Simulation summary

(102)-oriented LaY surface [P4/nmm]
functional: PBE
E_vac − E_F: 3.21 eV

BaNiGe2 [Cmcm], (010) surface, no spin
functional: r2SCAN
E_vac − E_F: 3.07 eV

(100)-oriented L10 PtCd surface
functional: PBE
E_vac − E_F: 4.27 eV

(0001)-oriented CePdBi surface [P63/mmc]
functional: r2SCAN+rVV10
E_vac − E_F: 2.26 eV

(001)-oriented La2Ru2Ge surface [Immm]
functional: r2SCAN
E_vac − E_F: 2.13 eV

CsBaPt2 [Pmmn], (001) surface
functional: PBE
E_vac − E_F: 1.28 eV

(10-12)-oriented BaCuAs surface [P63/mmc]
functional: PBE
E_vac − E_F: 2.86 eV

(111)-oriented fcc actinium surface
functional: r2SCAN
E_vac − E_F: 2.99 eV

RbLa2H2S2 [P-3m1], (01-15) surface
functional: r2SCAN
E_vac − E_F: 2.38 eV

(100)-oriented AuGa surface [Pnma]
functional: r2SCAN
E_vac − E_F: 4.49 eV

BaSrPd2 [Fm-3m], (111) surface
functional: r2SCAN
E_vac − E_F: 2.06 eV

HfZrGa3Bi [Cmcm], (010) surface
functional: r2SCAN
E_vac − E_F: 4.24 eV

(103)-oriented CaNiSiH surface [Pnma], spin polarisation off
functional: r2SCAN+rVV10
E_vac − E_F: 3.49 eV

(100)-oriented RbSrPd4 surface [F-43m]
functional: LDA
E_vac − E_F: 2.81 eV

(331)-oriented LiLa2Ru surface [Fm-3m]
functional: r2SCAN+rVV10
E_vac − E_F: 2.68 eV

(100)-oriented HfZr surface [Pmma]
functional: r2SCAN+rVV10
E_vac − E_F: 4.43 eV

(101)-oriented Co2Si-type dinickel germanide surface, spin polarisation off
functional: r2SCAN
E_vac − E_F: 4.84 eV

(100)-oriented ThPtGe3 surface [I4mm]
functional: r2SCAN+rVV10
E_vac − E_F: 4.13 eV

(103)-oriented BaRh2P2 surface [I4/mmm]
functional: r2SCAN
E_vac − E_F: 3.64 eV

(100)-oriented Zr3S4 surface [I4/mmm]
functional: r2SCAN+rVV10
E_vac − E_F: 3.77 eV

(111)-oriented LuNi2Ga surface [Fm-3m], spin polarisation off
functional: r2SCAN
E_vac − E_F: 3.27 eV

(110)-oriented CaRu3C surface [Pm-3m]
functional: r2SCAN
E_vac − E_F: 3.17 eV

AlB2-type ZrB2 [P6/mmm], (11-20) surface
functional: PBE
E_vac − E_F: 3.99 eV
lab value: ZrB2 (P6/mmm): work function = 3.74 eV (298 K)

(211)-oriented CsCl-type LaIn surface [Pm-3m]
functional: r2SCAN
E_vac − E_F: 2.99 eV